Simulation summary

Rh(CH3C(O)CHC(CH2)O)(acac)2 adsorbed on Rh(100) (acac: acetylacetonate) was studied in optB88-vdW//rev-vdW-DF2 (remark: the same calculation in rev-vdW-DF2 missed its lab check), where its formation energy (against Rh(s), CH4(g), H2O(g) and H2(g)) equals 11.88 eV.

Within r²SCAN, a nearest-neighbor P_C–Cl_C pair in 4H-carborundum (space group P63mc) (4H polytype, charge 0, Cs symmetry, local vibrational mode: the 3rd highest of 3, in a phonon gap) is found to have a share of the mode's kinetic energy (on the defect's P) of 0.45, a share of the mode's kinetic energy (on a Si 2.12 Å from the defect's P, the higher in share of 2 such) of 0.24, a share of the mode's kinetic energy (on a Si 2.12 Å from the defect's P, the lower in share of 2 such) of 0.20 and an angle of the motion from the c axis (for the defect's P) of 87 degrees.

Within r2SCAN on HSE06 geometries, a nearest-neighbor N_O–B_Si pair in sinoite (disilicon dinitride oxide) (charge 0, spin 1, about C1 symmetry, nucleus: B with 4 N at 1.55 to 1.59 Å, part of the defect, 1.59 Å from the atom with the most spin) is found to have a quadrupole coupling eQVzz/h of ¹¹B of 0.84 MHz and a net spin on the atom (in its Voronoi cell) of -0.032 electrons.

A N_B center in h-boron nitride (at the measured lattice, charge -1, spin 1/2, about Cs symmetry, nucleus: N with 1 N at 1.42 Å and 2 B at 1.43 to 1.47 Å, 1.42 Å from the atom with the most spin, mean of 2 alike) was studied in HSE (remark: a lower, rearranged state exists), where its net p spin on the atom (in its PAW sphere) equals -0.003 electrons.

An O atom (bonded to 2 Si at 1.62 to 1.67 Å with an angle of 129°; 1.9 Å from the defect's centre; 5.2 Å into the amorphous Si4O5N2 from the other interface) at a Si dangling bond (backed by two N and one O) with added F (charge 0; 4.1 Å into the amorphous Si4O5N2 from the interface) in a stack of Si4O5N2/Si(001) was studied in HSE06 ΔSCF (remark: atoms' shifts narrowly missed their lab check; one small model of the interface), where its core-level O 1s binding-energy shift (relative to the mean line inside the amorphous Si4O5N2 without the defect) equals 0.56 eV.

The band of the twist of NH2 bonded to Hf and Si (mixed with the wag of NH2 bonded to Hf and Si; 2 modes per cell) at the reacting site before the step N-HfCl3* + N2H4 → N-HfCl2(NHNH2)* + HCl (earlier: HfCl4 binds at N-H and loses Cl as HCl) on NH2/NH-terminated β-Si3N4(0001) (6.0 NH2 nm⁻², 6.0 NH nm⁻²) (1.5 nm² cell) was studied in GGA-PBEsol (remark: such values missed their lab check in r2SCAN+rVV10), where its harmonic wavenumber (intensity-weighted mean) equals 946 cm-1.

interstitial hydrogen in low-density amorphous InGaZnO4 (4.75 g/cm³) (168-atom sample no. 1, Fermi level at the conduction band minimum, against ½H2) was studied in HSE (remark: a learned potential made the glass; the activation energy is too high, to judge by measurements), where its lowest formation energy plus long-range migration barrier (charge +1) equals 0.46 eV.

the reaction Si3H8* → SiH3SiH2SiH2* + H* on Si-terminated tetragonal WSi2(112) precovered with 8.0 Cl per nm² (1.24 nm² cell) was studied in harmonic transition-state theory on RPBE//rev-vdW-DF2 (remark: the layer has a lower arrangement that the search missed; the surface itself rearranges; counts from the reactant's rearranged layer; the top may be too high, as its layer is in a higher form than the reactant's; may include a further rebuilding of the surface; any barrier to entering the layer is left out), where its log10 of the reaction probability per collision from the gas (300 °C, if the layer doesn't block it) equals -22.4.

The reaction O-AlMe(OiPr)* + N2O → O-Al(OMe)(OiPr)* + N2 (oxidant's insertion; following O-H* + AlMe2(OiPr) → O-AlMe(OiPr)* + CH4; the grafted Al is bonded to one O and one OH of the surface) on (0001) surface of α-Al2O3, hydroxylated with 15.3 bridging OH per nm² (1.37 nm² cell) was studied in r2SCAN+rVV10, where its highest occupied level of the slab (after the step, with any gaseous product gone, relative to vacuum) equals -5.82 eV, its lowest unoccupied level of the slab (after the step, with any gaseous product gone, relative to vacuum) equals -0.97 eV and its change in the cell's outward dipole (after the step, with any gaseous product gone, from the surface before the step) equals -0.11 e Å.

N adatom on free-standing monolayer MoSi2N4 was studied in HSE (remark: not checked against measurements), where its formation energy when neutral (from N2 gas) equals 4.92 eV.

Within r2SCAN on HSE06 geometries, an Y_C center in cubic diamond (carbon) (charge +2, spin 3/2, about C3v symmetry, nucleus: C with 3 C at 1.50 Å and 1 Y at 2.05 Å, 3.13 Å from the atom with the most spin) (remark: the ground state is unsure; in a test radical the isotropic part was over 25% off the all-electron value) is found to have an isotropic ¹³C hyperfine coupling a of 4.33 MHz and an axial ¹³C hyperfine coupling b (A∥ = a + 2b) of 4.31 MHz.

Within r2SCAN+rVV10, (001)-oriented polar orthorhombic Hf0.5Zr0.5O2 (space group Pca2_1) between short-circuited titanium-terminated TiN(111) electrodes (8 cation planes thick, ordered alloy, rock-salt TiN strained to fit the film, abrupt single-domain model, polarization counted from cubic fluorite, with Ta in place of all the outermost cations and 1/2 O added for each outermost cation at its top interface, polarized toward the top interface, at the interface that the polarization points toward) (remark: not checked against measurements) is found to have a distance from the film's outermost cations to the electrode's first plane of 2.40 Å, a buckling of the electrode's first plane of 0.35 Å, a Bader charge of the nearer half of the electrode of 6.83 e/nm², a mean Bader charge of the film's outermost O of -1.31 e and a greatest height of the film's O beyond its outermost cations of 1.26 Å.

Within r2SCAN on r2SCAN+rVV10 geometries, one triplet O2 molecule in glassy Y2Si2O7 (remark: not checked against measurements; a learned potential made the glass; the search can miss sites where the gas takes an electron or reacts) is found to have a solution energy at the lowest site (from the free gas, negative if bound, median over 5 cells) of 0.45 eV.

C on As's site next to S on As's site in zinc-blende GaAs (space group F-43m) (charge 0, atom: Ga with 1 C at 2.02 Å, 2 As at 2.49 Å and 1 S at 2.69 Å, 2.0 Å from the defect) was studied in HSE06 ΔSCF on r2SCAN geometries (remark: such values missed their lab check, which had only other elements; one k-point can split like atoms by about 0.3 eV), where its core-level Ga 2p binding-energy shift (relative to the perfect crystal) equals 0.33 eV.

A Zn atom (bonded to 4 O; 3.65 Å from the defect) at an O vacancy holding one H (charge +1; as H on metal; the missing O was bonded to 1 Ga and 2 Zn; nearest metals Zn at 1.7 Å, Zn at 2.0 Å, Ga at 2.9 Å, Ga at 3.0 Å and Ga at 3.4 Å) in amorphous ternary oxide containing gallium and zinc in a mole ratio of 1 to 1 was studied in r²SCAN (remark: not checked against measurements; a learned potential made the glass; without the cell's charged background, about 0.2 eV higher per unit of positive charge; with the core hole its sign may differ), where its initial-state Zn 1s binding-energy shift (relative to its element's mean in the defect-free film) equals -0.01 eV and its initial-state Zn 1s binding-energy shift (relative to the same atom without the defect) equals -0.05 eV.

N on O's site with added H near the interface of amorphous Al2O3 on amorphous InGaZn4O7 (6.4 Å into the amorphous InGaZn4O7 from interface 1) was studied in TASK (remark: one site in one model; one charge is only metastable; the glass itself may hold the carrier; includes a wider rearrangement of the stack; the same calculation in HSE06 missed its lab check), where its transition level above valence band of amorphous InGaZn4O7 (+5/+4) equals -0.32 eV.

A nearest-neighbor Zn_Ga–In_Ga pair in monoclinic gallium sesquioxide (charge -1, on the Ga site with 6 O at 1.94 to 2.07 Å, atom: Zn with 6 O at 1.99 to 2.24 Å, part of the defect) was studied in r²SCAN, where its Bader charge of Zn (ground state) equals 1.38 e.

Within HISS, H_i defect in amorphous In-Si oxide, cation ratio In:Si = 14:1 (152-atom sample no. 3) (remark: a learned potential made the glass; not checked against measurements) is found to have a transition level below conduction band (+1/-1, between each charge's most stable site, counting only the hydride at -1) of -0.71 eV and a transition level below conduction band (+1/-1, between each charge's most stable site) of -0.66 eV.

the reaction Co(acac)3* → Co(CH3C(O)CHC(CH2)O)(acac)2* + H* on Si-terminated CoSi2(111) precovered with 2.0 N(CH3)2 per nm² (1.49 nm² cell, acac: acetylacetonate) was studied in RPBE//rev-vdW-DF2, where its energy of the transition state relative to the gas-phase reactant equals 3.38 eV.

Within HSE06 on r2SCAN+rVV10 geometries, polar orthorhombic (Pca21) ZrO2 with Ga on 6.25% of the cation sites and compensating vacancies on 1.56% of the O sites (clamped to the polar phase's (001) plane at +2% biaxial strain, in its own lowest orientation, one quasi-random Zr30Ga2O63 cell) (remark: not checked against measurements) is found to have a calculated band gap (counting any defect levels) of 5.1 eV.

Within ωB97M-V/SMD//B3LYP-D4, hydrolytic cleavage of the silicon–nitrogen bond of the SiCN model compound Si(NH2)3-N(CH3)SiH3 by H2O in an aqueous medium (3 further explicit waters, in pure water, associative path) (remark: this method missed its lab check) is found to have a Gibbs energy of the third intermediate relative to the separated reactants (adduct, 25 °C) of 3.6 kJ/mol, a Gibbs energy of the fourth intermediate relative to the separated reactants (adduct, 25 °C) of 28.4 kJ/mol and a Gibbs energy of the fifth transition state relative to the separated reactants (Si-N breaks, 25 °C) of 34.1 kJ/mol.

A Zn atom (neighbours O at 1.87, 1.98, 2.08 and 2.11 Å; nearest metal Zn at 2.71 Å) in amorphous ternary oxide containing indium and zinc in a mole ratio of 2 to 1 (defect-free, quenched sample 6) was studied in r2SCAN ΔSCF (remark: not checked against measurements; a learned potential made the glass), where its core-level Zn 2p binding-energy shift (relative to its element's mean in the defect-free film) equals 0.23 eV.

Within rev-vdW-DF2 with HSE06 band edges, a La_Pb center in B1 lead monosulfide (with the pure elements as reservoirs) (remark: not checked against measurements) is found to have a formation energy with Fermi level in mid gap of -4.00 eV and a most stable charge with Fermi level in mid gap of 1 e.

Within B3LYP-D4/C-PCM, the intermediate in the aqueous cleavage of the In-P bond of In(OH)2(H2O)-PH2 (a cluster model of InP) by OH⁻ (6 further explicit waters, etchant at 1 mol/L, hydrolysis; at this point: with the bond broken and no new group other than water on the metal) is found to have a In-P distance (bond to the leaving group) of 4.693 Å.